Computed values

- CoSi$_2$ (Fm-3m), antisite silicon on the cobalt sublattice: r2SCAN + defect scattering theory (remark: not checked against measurements) specific residual resistivity (dilute limit) 7.26 μΩ cm per at.%
- one Pb atom on free-standing pristine monolayer 1T-ZrS2, where it lands, in a periodic sheet of 48 atoms: r2SCAN+rVV10 (remark: the spin state depends on the k-mesh) highest occupied eigenvalue aligned to the electrostatic vacuum potential on the atom's side -4.64 eV, LUMO energy relative to the vacuum level on the atom's side -4.54 eV
- gaseous SiCl3(OMe)⁺, doublet, cation of: trichloro(methoxy)silane: ωB97X-D3(BJ) distance from the Si centre to the nearest ligand Cl atom 1.973 angstrom, maximum Si–Cl distance (central atom to ligand) 1.984 angstrom, d(Si–O) 1.788 angstrom, θ$_{min}$(Cl–Si–Cl) 115 degrees, maximum Cl-Si-Cl angle 117 degrees, smallest Cl–Si–O valence angle 98 degrees
- cleavage of the Si–Ge bond by aqueous OH⁻ in the Si(GeH$_3$)F$_2$-GeH$_3$ cluster model of SiGe, 3 further explicit waters, etchant at 1 mol/L, associative path: B3LYP-D4/C-PCM (remark: this method missed its lab check; rough, as its top isn't a saddle; ωB97M-V's barriers for Ge and SiGe are far above those from measured etch rates) Gibbs free energy increase at 25 °C between the two points that define the ωB97M-V barrier 42.0 kJ mol⁻¹
- gaseous Ta(NEt)I3, name: (ethylimido)triiodotantalum: ωB97X-D3(BJ) Hirshfeld charge q(Ta) 0.44 e, Hirshfeld charge on the ethylimido ligand -0.16 e, q$_{Hirshfeld}$ per I atom -0.10 e
- gas-phase reaction Al(N(CH3)2)2(CH3O) → AlH(N(CH3)2)2 + HCHO: r2SCAN-D4//PBE0-D3(BJ) (remark: not checked against measurements) molar reaction enthalpy at 298 K 215.2 kJ mol⁻¹
- amorphous ZrO2, one Ne atom, at one cell's lowest site, centred 2.18 Å from the nearest atom of the undisturbed glass, closest contact Ne to O 2.39 Å: rev-vdW-DF2 on r2SCAN+rVV10 geometries (remark: not checked against measurements; a learned potential made the glass) solution energy (relative to the free gas, negative if bound) 0.77 eV
- gas-phase reaction ZnEt2 + H2O → ZnEt(OH) + C2H6: ωB97M(2)//PBE0-D3(BJ) (remark: not checked against measurements) enthalpy change of the reaction at 298 K -77.7 kJ mol⁻¹
- β-ZrF$_4$ (100) facet, reaction Zr* + F* + Hacac(g) → Zr(acac)* + HF(g) at a top Zr atom (originally bonded to 6 F), 1.54 nm² cell: ωB97M-V//r2SCAN+rVV10 (remark: not checked against measurements) reaction energy of ligand uptake -1.19 eV
- CO on Ni-terminated δ-Ni$_2$Si(100), axes b < a < c: rev-vdW-DF2 d$_{min}$(C–Ni), adsorbate C to surface Ni 1.77 angstrom, C–O bond length in the adsorbate 1.15 angstrom
- Cl-atom loss on electron ionization of gaseous NbOCl$_2$ (products: NbOCl⁺ + Cl + 2 e⁻): r2SCAN-D4//ωB97X-D3(BJ) (remark: not checked against measurements) 0 K thermochemical threshold energy 12.79 eV
- gaseous TiCl(NH3), name: amminechlorotitanium: B2GP-PLYP-D3(BJ)//ωB97X-D3(BJ) (remark: a ground state's spin is unsure) doublet-state electronic energy with respect to the quartet state 0.24 eV
- monoclinic ZrO2(010) between TiN(001) electrodes with 5.5 more O per nm², Ti atom (bonded to 5 N at 1.96 to 2.16 Å and 1 O at 2.16 Å; bonded to the added O; 2.2 Å into the electrode from the electrode's outer plane) at O on N's site (4.3 Å into the electrode from the electrode's outer plane) in a stack: LAK ΔSCF on r2SCAN geometries (remark: atoms' shifts narrowly missed their lab check; one small model of the interface) Ti 2p core-level shift relative to the same atom in the defect-free structure 0.11 eV
- neutral H atom interacting with a neutral Ge atom in vacuum, lowest electronic state found, the interaction energy over the bare nuclei's repulsion: scalar-relativistic r2SCAN (remark: not checked against measurements) φ(r = 0.05 Å) 0.680, φ(r = 0.07 Å) 0.598, φ(r = 0.1 Å) 0.502, φ(r = 0.125 Å) 0.440, φ(r = 0.15 Å) 0.386, φ(r = 0.2 Å) 0.297
- Mo(CH2CHCH2)Cp(CO)2 adsorbed on Mo(111): optB88-vdW//rev-vdW-DF2 (remark: the same calculation in rev-vdW-DF2 missed its lab check; some starts fell apart, so it may be short-lived) surface binding energy of the adsorbate, E$_b$ (negative if bound) -3.63 eV, E$_f$ (vs. Mo(s), CH$_4$(g), H$_2$O(g), H$_2$(g)) 8.59 eV
- P in place of one Ru atom in the top plane of the Ru(0001) surface: RPBE on rescaled rev-vdW-DF2 geometries (remark: the same calculation in rev-vdW-DF2 missed its lab check on pure metals) substitution energy of P for Ru (P referenced to gas-phase PH$_3$ minus 3/2 H$_2$, Ru to solid Ru) -1.16 eV, energy change on moving the impurity to this site from an equivalent site 4.2 Å below the surface -1.89 eV
- amorphous multicomponent oxide with In, Ga and Zn cations in a mole ratio of 3:2:1, O atom (bonded to 1 In, 1 Ga and 2 Zn at 1.87 to 2.20 Å), defect-free, quenched sample 1: HSE06 on r2SCAN geometries (remark: such values missed their lab check; a learned potential made the glass) electric quadrupole coupling constant C_Q of the O-17 nucleus -2.25 MHz
- gas-phase reaction FeCpH(CO)2 → FeCp(CO)2 + H: a collision-limit estimate on CCSD(T)//PBE0-D3(BJ) (remark: not checked against measurements; a large T1 diagnostic) log₁₀ of the upper-bound high-pressure-limit rate coefficient in s⁻¹ at 200 °C -14.4, log₁₀ of the upper-bound high-pressure-limit rate coefficient in s⁻¹ at 300 °C -8.9, log₁₀ of the upper-bound high-pressure-limit rate coefficient in s⁻¹ at 400 °C -5.0
- single Sb atom on freestanding pristine monolayer 1T-PtSe$_2$: r2SCAN+rVV10 (remark: not checked against measurements; a trap on the path costs more to leave) barrier to cross the sheet from its landing position 2.21 eV
- tetragonal P42/nmc phase of ZrO$_2$ with Gd (6.25% of cation sites) and Ge (3.12% of cation sites), charge-balanced by vacancies on 1.56% of the O sublattice, stress-free, one quasi-random Zr29Gd2GeO63 cell: r2SCAN+rVV10 Z*(Gd), mean 4.07 e, Z*(Zr), mean 5.40 e, Z*(Ge), mean 3.82 e, Z*(O), mean -2.68 e
- the gas-phase ligand exchange Ru(acac)2(CO)2 + Si2H6 → RuH(acac)(CO)2 + CH3C(O)CHC(CH3)OSiH2SiH3, acac: acetylacetonate: transition-state theory with Eckart tunneling on r2SCAN-D4//ωB97X-D3(BJ) (remark: not checked against measurements; part of the path wasn't followed, so the barrier may be higher) log10 rate constant (cm3 molecule-1 s-1, 100 °C, high-P limit) -31.3, log10 rate constant (cm3 molecule-1 s-1, 200 °C, high-P limit) -27.7, log10 rate constant (cm3 molecule-1 s-1, 300 °C, high-P limit) -25.4, log10 rate constant (cm3 molecule-1 s-1, 400 °C, high-P limit) -23.8
- dimer-reconstructed Si(100)-(2×1) surface with each dimer atom capped by one Cl, etch step (*Si)2SiCl2 + HCl(g) → (*Si)SiCl3 + *SiH (HCl breaking the Si-Si back bond; once the site has reacted with 1 HCl), 1.18 nm² cell: r2SCAN+rVV10 (remark: includes the strain of a crowded layer) r(Si–Cl) for the newly formed bond, product 2.04 angstrom, r(Si–H) for the newly formed bond, product 1.48 angstrom
- alpha-Ge, cadmium at a substitutional site: r²SCAN (remark: this charge state isn't settled) r$_{min}$(Cd–Ge), charge state q = 0 2.49 angstrom, off-center distance of the Cd dopant, charge state 0 0.02 angstrom
- amorphous Ga-Zn oxide (Ga:Zn = 1:2), Zn atom (neighbours O at 1.96, 1.98, 1.99 and 2.02 Å; nearest metal Zn at 2.91 Å; 2.9 Å from the defect) at interstitial H (charge 0; as H on metal; nearest metals Zn at 1.6 Å, Zn at 1.7 Å, Ga at 2.6 Å, Zn at 2.7 Å and Zn at 2.9 Å): r²SCAN (remark: a learned potential made the glass; the structure isn't a minimum in HSE06; this form is never the stable one in HSE06) s contribution to the local spin moment in the PAW sphere -0.002 electrons, p-projected spin density integrated over the atomic PAW sphere -0.002 electrons, on-site d spin population (PAW sphere) 0.003 electrons
- baddeleyite-type HfO$_2$, copper replacing hafnium, charge -1, spin 1, about C1 symmetry, nucleus: O with 1 Cu at 1.92 Å and 2 Hf at 2.03 to 2.10 Å, 1.92 Å from the atom with the most spin, mean of 2 alike: HSE06 (remark: the ground state is unsure) a$_{iso}$(¹⁷O) -34.0 MHz, anisotropic ¹⁷O hyperfine coupling constant b (A∥ = a + 2b) -14.4 MHz, electric quadrupole interaction constant eQV_zz/h of O-17 -4.82 MHz, η$_Q$ 0.32, N↑ − N↓ in the atom's Voronoi cell 0.173 electrons, atomic s spin population ρ$_s$ (PAW sphere) 0.009 electrons
- ionizing collision of an electron with a free SCl molecule yielding S + Cl⁺ + 2e: B2GP-PLYP-D3(BJ)//ωB97X-D3(BJ) (remark: not checked against measurements) 0 K thermochemical threshold energy 15.68 eV
- gaseous SbMe2(SMe), name: (methanethiolato)dimethylantimony: ωB97M-V//ωB97X-D3(BJ) antimony 5p content of the orbital containing the added electron in the relaxed negative ion 62 %, sulfur 3p content of the orbital containing the added electron in the relaxed negative ion 25 %, fraction of the relaxed anion's excess-electron orbital outside the occupied free-atom shells 6 %, r.m.s. radius of the attached electron's orbital in the geometry-optimised anion 2.5 angstrom
- S at the Σ11 (113)[1-10] symmetric tilt grain boundary in fcc Cu, 1.18 solute atoms per nm²: r²SCAN (remark: this method missed its lab check) minimum segregation energy over all sites, relative to the most stable bulk Cu site (negative if bound) -0.38 eV
- first intermediate in the aqueous cleavage of the Si-N bond of Si(NHSiH3)F2-NHSiH3 (a cluster model of silicon nitride) by F⁻, 3 further explicit waters, etchant at 1 mol/L, associative path; at this point: adduct: B3LYP-D4/C-PCM d(Si–N) for the bond to the leaving group 1.761 angstrom, Si–O distance to the incoming group 1.699 angstrom, angle of the new bond relative to the bond to the leaving group 118 degrees
- gas-phase dissociative ionization e⁻ + Ga(MeCp)Me → Ga(MeCp)⁺ + CH3 + 2 e⁻: PBE0-D3(BJ)//ωB97X-D3(BJ) (remark: not checked against measurements) 0 K thermochemical threshold energy 8.12 eV
- AlN (wurtzite), Ga content 12.5% and Lu content 12.5% of cation sites, stress-free, one quasi-random Al36Ga6Lu6N48 cell, single domain: PBEsol (remark: the same calculation in r2SCAN+rVV10 missed its lab check) d33 8.6 pm/V, d31 -3.6 pm/V, d15 -3.7 pm/V, effective thin-film piezoelectric constant d33,f, clamped in plane, along c 5.68 pm/V
- rutile SnO$_2$, silicon replacing tin, neutral, 1e20 defects/cm³, averaged over directions: r2SCAN + T-matrix and Boltzmann transport (remark: this method missed its lab check) lattice thermal conductivity at 300 K with a boundary scattering length of 20 nm 10.4 W m-1 K-1, lattice thermal conductivity at 300 K with a boundary scattering length of 100 nm 19.1 W m-1 K-1, lattice thermal conductivity at 300 K with a boundary scattering length of 1000 nm 30.0 W m-1 K-1